First-principles data

formula	space group	system	method	remark	result
uncovered (100) face of Si0.5Ge0.5, reconstructed into asymmetric dimers with primitive (2×2) periodicity	-	C atom (bonded to 3 H and Si; one of 3 alike) of intact adsorbed SiHMe3, at a coverage of 0.82/nm²	r²SCAN ΔSCF on r²SCAN+rVV10 geometries	its lab check passed, but had no case like this; one random arrangement of the alloy	C 1s core ionization energy (relative to the vacuum level of the surface with no adsorbate, calibrated using one experimental peak) 289.45 eV
a-SiO2 with 4.1 OH/nm²	-	etch step (*O)3Si(OH) + HF(g) → (*O)2SiF(OH) + *OH (HF breaking the Si-O back bond, with a neighbouring group of the surface as the proton's relay), starting geometry around one Si atom: Si-O bonds of 1.60, 1.63, 1.64 and 1.64 Å, in a cell of 1.45 nm²	rev-vdW-DF2//r²SCAN+rVV10	r2SCAN+rVV10 missed its lab check on barriers; a higher saddle may lie on the way; a lower path may exist; one patch of a glass that a learned potential made; one site of one small amorphous model; the saddle covers only a later part of the step; the saddle covers only part of the step; the surface is metastable, as it has a lower form	reverse activation energy 1.52 eV
substitutional Ag on the Ir site at the Σ3 (112)[1-10] symmetric tilt grain boundary of CsCl-type IrAl	-	1 solute atom per 0.88 nm²	r²SCAN	not checked against measurements	energy change on moving the solute from a substitutional site in bulk IrAl to the most stable segregation site -0.76 eV
LaCl3(s)	P63/m	etch reaction LaCl3(s) + CH3OH(g) → LaCl2(OCH3)(g) + HCl(g)	HSE06-D3(BJ)//r²SCAN+rVV10	only r2SCAN+rVV10 has a lab check's verdict	net reaction energy per atom removed 4.11 eV
one Pb atom on free-standing monolayer 1H-MoS2 with O substituting both S atoms of one column	-	in its adsorbed configuration	r²SCAN+rVV10	this method missed its lab check	magnitude of z relative to the sheet midplane 3.50 Å
amorphous Ga-Zn oxide (Ga:Zn = 1:1)	-	Ga atom (bonded to 4 O; 2.38 Å from the defect) at interstitial H (charge +1; as a hydroxyl; nearest metals Ga at 2.4 Å, Zn at 2.6 Å, Zn at 2.6 Å, Ga at 2.6 Å and Zn at 2.7 Å)	r²SCAN	not checked against measurements; a learned potential made the glass; without the cell's charged background, about 0.2 eV higher per unit of positive charge; with the core hole its sign may differ	Ga 1s XPS binding energy shift (initial-state approximation) referenced to the mean of all Ga sites in the defect-free film 0.87 eV; defect-induced initial-state shift in the Ga 1s binding energy of the same atom 0.55 eV
GaN(0001) with 75 % F coverage relative to top-layer Ga	-	ligand transfer F* + Hhfac → hfac* + HF, which hands hfac to a top Ga atom (originally bonded to 3 N and 3 F), surface unit cell of 1.40 nm²	RPBE//r²SCAN+rVV10	not checked against measurements; other bonds change too; the polar slab has an unscreened field	binding energy of the reactant on the surface before reaction (negative if bound) 0.27 eV; reaction energy ΔE = E(separated products) − E(separated reactants) 0.29 eV; reaction energy before product desorption, relative to the separated reactants -0.43 eV; desorption energy (E_des) of the gas-phase product 0.73 eV
cubic BP	-	interstitial Al (Al_{i}), charge state +3	r²SCAN + T-matrix	not checked against measurements	lowest-lying phonon scattering resonance frequency, phase-shift derived, sharp or broad 9.6 THz
SiO2 on Si0.5Ge0.5(001) strained to Si	-	Si dangling bond (backed by two Si and one Ge, a centre of the Pb family) near the interface, 0.9 Å into the Si0.5Ge0.5 from interface 1, total charge 0, reaction: Si• + H2O → Si-OH + H	LC-ωPBE	one path at one site in one model; the bonds that change differ from those named; the released atom ends up bonded, not free; may include a change elsewhere in the stack; not checked against measurements	reverse activation energy 1.36 eV
reaction Si3H8* → SiH3SiH2* + SiH3* on Co/Si-terminated CoSi(100) precovered with 1.9 (Cp) per nm²	-	1.56 nm² surface supercell	harmonic transition-state theory on r²SCAN+rVV10//rev-vdW-DF2	the same calculation in rev-vdW-DF2 missed its lab check on clean surfaces' barriers; the slab's lower magnetic state isn't used	log10 of the site-normalized backward rate constant in s⁻¹ at unit coverages, 300 °C 1.1; log10 of the reactive sticking coefficient at 300 °C, neglecting site blocking by the layer 0.0
4H-SiC	P63mc	Ga–Cl complex (GaSi–ClC), 4H polytype, charge +1, spin 1/2, on the hexagonal site of C and the hexagonal site of Si, about Cs symmetry, nucleus: Ga with 3 C at 1.93 Å and 1 Cl at 2.36 Å, part of the defect, 3.9 Å from the atom with the most spin	DD-PBE0 on HSE06 geometries	-	⁶⁹Ga quadrupolar coupling constant CQ 105 MHz; site spin magnetisation (Voronoi-cell integration) 0.000 electrons
monoclinic HfO2(-111) hydroxylated to 2.3 bridged and 2.3 terminal OH groups/nm²	-	surface O atom (bonded to 2 H and Hf; 0.2 Å above the adsorbate-free surface's top heavy atom) beside intact adsorbed Co(CO)3(NO), at a coverage of 0.76/nm²	PBEsol ΔSCF on r²SCAN+rVV10 geometries	its lab check passed, but had no case like this; a bond of the surface opens	O 1s core ionization energy (relative to the vacuum level of the surface with no adsorbate, calibrated using one experimental peak) 539.59 eV; O 1s CLS relative to the substrate component 4.24 eV
hydroxylated α-Al2O3(0001), with 15.3 bridging OH per nm²	-	band of the C-H stretch of CH bonded to two C (5 modes per cell) at the reacting site after the step O-H* + SiPh(OMe)3 → O-SiPh(OMe)2* + MeOH, 1.4 nm² cell	r²SCAN+rVV10	not checked against measurements; the product may have lower forms	IR intensity per cell with the field normal to the surface 3.6 km/mol
gaseous CrO2(OEt)2	-	name: diethoxodioxochromium	binary-encounter-Bethe (BEB) theory on G0W0 levels//ωB97X-D3(BJ)	not checked against measurements	total electron-impact ionization cross section at 100 eV 21.0 Å²; total electron-impact ionization cross section at 200 eV 17.6 Å²; total electron-impact ionization cross section at 500 eV 10.9 Å²; total electron-impact ionization cross section at 1000 eV 6.72 Å²
adsorbed AlH(CH3)Cl on θ-CuAl2(101) with mixed Al/Cu termination	-	-	rev-vdW-DF2	-	d_min(Al–Cu), adsorbate Al to surface Cu 2.42 Å; nearest-neighbor distance from adsorbate Al to surface Al 2.78 Å; d_min(Cl–Al), adsorbate Cl to surface Al 2.44 Å; d_min(H–Al), adsorbate H to surface Al 1.76 Å; Al–C bond length in the adsorbate 1.96 Å; C–H bond length in the adsorbate 1.10 Å
amorphous indium gallium zinc oxide with an atomic ratio of In:Ga:Zn = 3:2:1	-	O atom (neighbours Ga at 1.87 Å (which has 4 O), Zn at 1.91 Å (3 O), In at 2.18 Å (5 O), In at 2.48 Å (6 O); 2.47 Å from the defect) at an O vacancy (charge +2; the missing O was bonded to 2 In, 1 Ga and 1 Zn; nearest metals In at 2.3 Å, In at 2.3 Å, Ga at 2.3 Å, Zn at 2.4 Å and Ga at 3.6 Å)	r²SCAN	such values missed their lab check; a learned potential made the glass; includes a lasting rearrangement of the glass	C_Q(¹⁷O) -1.97 MHz; asymmetry ηQ of the quadrupole coupling tensor 0.25
the reaction SiH3Cl* → SiH3* + Cl* on Si-terminated tetragonal MoSi2(112) precovered with 4.0 N(CH3)2 per nm²	-	1.24 nm² cell	RPBE//rev-vdW-DF2	an adsorbed state may be short-lived; the barrier may be too low, as DFT didn't follow the whole path	reverse reaction barrier with respect to separately adsorbed products 1.73 eV
adsorbate-free buckled-dimer Si(100)-p(2×2) surface	-	one impact of a neutral 25 eV Ar atom, θ = 75°, impact parameters 0.90 Å to the topmost Si and 1.96 Å to Si at 0.7 Å below the top, T = 0 K, depth z positive into the slab from the highest host atom, z < 0 above it	r²SCAN molecular dynamics	one trajectory, not a mean	kinetic energy of the target slab 36.9 fs into the simulation 0.12 eV; kinetic energy of the target slab 42.9 fs into the simulation 0.12 eV; kinetic energy of the target slab 66.8 fs into the simulation 0.14 eV; kinetic energy of the target slab 86.7 fs into the simulation 1.17 eV; kinetic energy of the target slab 92.1 fs into the simulation 2.49 eV; kinetic energy of the target slab 125.5 fs into the simulation 3.23 eV
aqueous [Pt(NO3)(OH)(H2O)2]	-	square planar, singlet, ligand bound by 1 O; ligand, in any protonation state: nitrate	B3LYP-D4/C-PCM with no outer waters	-	highest harmonic frequency 3777 cm^-1
anatase TiO2(101) covered with 10.3 F per nm²	-	reaction Ti(NMe2)3* + F* + HNMe2(g) → Ti(NMe2)4* + HF(g) at a top Ti atom (originally bonded to 4 O and 2 F), surface unit cell of 1.16 nm²	r²SCAN+rVV10	not checked against measurements; a state may be metastable	ligand uptake energy (negative = exothermic) 1.90 eV
reaction Rh(cod)(Cp)* → Rh(cod)* + (Cp)* on Rh(211) precovered with 7.3 CO per nm²	-	1.78 nm² cell, cod: 1,5-cyclooctadiene	optB88-vdW//rev-vdW-DF2	the same calculation in rev-vdW-DF2 missed its lab check on clean surfaces' barriers; an adsorbate's ring lies on the surface, and has nearly left its metal	activation energy (Ea) relative to the adsorbed reactant state 0.21 eV
zincite (ZnO)	-	vacancy–N complex (VZn–NO), charge -2, Cs symmetry, local vibrational mode: the highest of 3	r²SCAN	-	mode kinetic energy fraction on the defect N 0.86; kinetic energy fraction of the mode localized on the larger contributor of the 2 Zn neighbors at 1.90 Å from the defect N 0.04; kinetic energy fraction of the mode localized on the smaller contributor of the 2 Zn neighbors at 1.90 Å from the defect N 0.04; vibration angle of the defect's N atom with respect to the c-axis 88 °
amorphous indium gallium zinc oxide with an atomic ratio of In:Ga:Zn = 4:1:1	-	O atom (neighbours Ga at 1.82 Å (which has 4 O), In at 2.10 Å (4 O), In at 2.14 Å (5 O); 2.39 Å from the defect) at an O vacancy (charge 0; the missing O was bonded to 2 In and 1 Ga; nearest metals Ga at 1.6 Å, In at 1.8 Å, In at 2.5 Å, In at 3.3 Å and In at 3.5 Å)	LAK on r²SCAN geometries	such values missed their lab check; a learned potential made the glass	C_Q(¹⁷O) 4.35 MHz; asymmetry ηQ of the quadrupole coupling tensor 0.47
monoclinic ordered Sc0.125Al0.875N	Cm	vanadium at the Al position, alloy with ordered site occupancy, 2a crystallographic site with 4 adjacent nitrogen atoms, 1.91 Å away on average, μi set to the energy per atom of each pure element	HSE06	a hybrid suits this metal reservoir poorly; not checked against measurements	defect formation energy at the valence band maximum (q = -2) 10.48 eV
normal Si–Si bond carrying an added N atom close to the Si(001)/Si4O5N2 interface	-	at a depth of 0.1 Å in amorphous Si4O5N2 from interface 2	TASK	one site in one model; the defect moves or rebonds away from this site; the same calculation in HSE06 missed its lab check	E(0/-1) − EV, with EV of Si 0.53 eV
five-coordinate site of α-AlF3(01-12)	-	ligand transfer F* + SiCl4 → Cl* + SiFCl3, which hands Cl to a top Al atom (originally bonded to 5 F), surface unit cell of 1.92 nm²	RPBE//r²SCAN+rVV10	r2SCAN+rVV10 missed its lab check on barriers	Ea from the adsorbed state 0.83 eV; transition-state energy vs. reactants at infinite separation 1.22 eV; ETS − E_products(ads) 0.27 eV
Ru2Al3	I4/mmm	Ag migration by the vacancy mechanism, on Al's site, paired with a vacancy of Al	PBEsol on r²SCAN geometries	not checked against measurements; an upper bound; activation energies built on it missed their lab check	migration energy in the (001) plane 1.00 eV; upper-bound activation energy for migration in three dimensions 2.54 eV; highest saddle-point energy for solute jumps, relative to the most stable solute–vacancy pair 0.14 eV
rutile TiO2 with 1 Ti replaced by Mg and 1 oxygen vacancy in a supercell of 8 formula units	-	(110) film strained to lattice-match RuO2, minimum-energy configuration among those sampled, P1 space group	LDA	not checked against measurements; for one orientation of the dopants; the film keeps a shear from its dopants' order	strain applied to the film plane via the basal-plane lattice parameter (tension positive) -2.95 %; εin-plane imposed through lattice constant c (tensile strain positive) 4.24 %
beta-Ga2O3	C2/m	Bi on Ga's site, charge +1, spin 1/2, on the Ga site with 6 O at a mean 2.00 Å, about Cs symmetry, nucleus: Ga with 6 O at 1.91 to 2.12 Å, 3.16 Å from the atom with the most spin, mean of 2 alike	PBEsol on HSE06 geometries	the isotropic part lacks core polarization	⁶⁹Ga isotropic hyperfine coupling 0.58 MHz; dipolar hyperfine coupling T(⁶⁹Ga) (A∥ = A_iso + 2T) 0.41 MHz
θ-TaN(0001), with a full layer of NH in the places of the next N	-	surface N atom (bonded to 3 Ta, and to Mo of the adsorbate; 0.1 Å above the adsorbate-free surface's top heavy atom) beside the adsorbed product of the step N-H* + MoO2Cl2 → N-MoO2Cl* + HCl, at a coverage of 1.12/nm²	r²SCAN ΔSCF on r²SCAN+rVV10 geometries	its lab check passed, but had no case like this; an idealized termination; the program warned about the relaxation's electronic state; the slab is probably too thin, so it may be 0.4 eV off; the product may have lower forms	N 1s binding energy (referenced to the Fermi level, calibrated to one measured line) 396.54 eV; N 1s CLS relative to the substrate component -1.36 eV; initial-state contribution to the substrate-referenced nitrogen 1s binding-energy shift -1.34 eV; final-state term of ΔEB(N 1s) relative to the substrate peak -0.02 eV
m-ZrO2	-	Y–Ta complex (YZr–TaZr), charge +1, spin 1/2, about C1 symmetry, nucleus: O with 3 Zr at 2.06 to 2.16 Å, 2.69 Å from the atom with the most spin	DD-PBE0 on HSE06 geometries	-	Fermi contact hyperfine coupling a_iso of ¹⁷O -2.61 MHz; ¹⁷O anisotropic HFCC A_aniso (A∥ = A_iso + 2A_aniso) -5.20 MHz; ¹⁷O nuclear quadrupole coupling e²Qq/h -0.51 MHz; site spin magnetisation (Voronoi-cell integration) 0.028 electrons
reaction Al(CH3CH(CH2)CH3)2I* → Al(CH3CH(CH2)CH3)I* + CH3CH(CH2)CH3* on Al/Cu-terminated η2-CuAl(001) (axes b < c < a)	-	-	r²SCAN+rVV10//rev-vdW-DF2	this method puts whole depositions too far uphill	reaction energy for separately adsorbed reactants and products 0.02 eV